First-principles data

Q: What does optB88-vdW//r²SCAN+rVV10 give for the reaction [C2H3O2]* + Ru(dmpd)2 → dmpd* + [C2H3O2]Ru(dmpd) (Ru(dmpd)2 = bis(2,4-dimethylpentadienyl)ruthenium) at a full inhibitor layer of acetic acid (bound by AcOH + OH* → C2H3O2* + H2O; 3.4 per nm²) on amorphous SiO2 with 4.1 OH per 100 Å² of surface (surface cell area 1.45 nm²) (remark: not checked against measurements; a higher saddle may lie on the way; from a constrained structure, not a true saddle; one patch of a glass that a learned potential made; the slab has a lower form)?
A: The apparent barrier (transition state vs. separated reactants) is 2.51 eV and the activation barrier relative to the adsorbed state is 3.52 eV.